Computed values

Task: estimate the harmonic transition-state theory on RPBE//rev-vdW-DF2 result for the reaction CH3OH* → CH3* + OH* on Rh(211) precovered with 2.8 CH2CHCH2 per nm² (1.07 nm² cell).
Answer: 300 °C reverse rate constant per site at unit coverages, log10(k/s⁻¹) -3.2 and common logarithm of the reaction probability per surface collision from the gas phase at 300 °C, layer blocking not included -22.0

Task: estimate the harmonic transition-state theory on rev-vdW-DF2 result for HCHO(a) → HCO(a) + H(a) on Ru(0001) precovered with 1.3 2,3-dimethylbutadiene/nm² (1.59 nm² cell, dmbd: 2,3-dimethylbutadiene) (remark: this method missed its lab check on clean surfaces' barriers; an adsorbed state may be short-lived).
Answer: 300 °C reverse rate constant per site at unit coverages, log10(k/s⁻¹) 8.8

Q: What does harmonic transition-state theory on r2SCAN+rVV10//rev-vdW-DF2 give for the decomposition of SiBr<sub>2</sub>I<sub>2</sub>* into SiBrI<sub>2</sub>* and Br* over Si/Ti-terminated TiSi<sub>2</sub>(131) in the C54 phase (lattice constants ordered a < b < c) (remark: the same calculation in rev-vdW-DF2 missed its lab check on barriers; it probably has a faster way to split; an earlier saddle may be higher; a reactant or product has no intact minimum)?
A: The 300 °C reverse rate constant per site at unit coverages, log10(k/s⁻¹) is -0.8.

Q: What does harmonic transition-state theory on RPBE//rev-vdW-DF2 give for the reaction Ir(cod)(Cp)* + O* → Ir(cod)* + cyclo[CH(O)CHCHCHCH]* on Ir(211) (cod: 1,5-cyclooctadiene) (remark: the saddle is only one stage's, and another may be higher; the barrier may be far too high, as the path may not begin at the reactant's lowest pose; DFT didn't follow the whole path)?
A: The 300 °C reverse rate constant per site at unit coverages, log10(k/s⁻¹) is -21.7.

Q: What does harmonic transition-state theory on rev-vdW-DF2 give for the decomposition of surface-bound HCOOH to surface-bound COOH and H on Mo(321) with 9.0 coadsorbed CO per nm² (lateral cell area: 1.11 nm²) (remark: this method missed its lab check on clean surfaces' barriers; the layer rearranges into a higher form than its reference, and a lower one may exist; the layer has a lower arrangement that the search missed; the search may have missed a lower arrangement of the layer)?
A: The 300 °C reverse rate constant per site at unit coverages, log10(k/s⁻¹) is 5.1.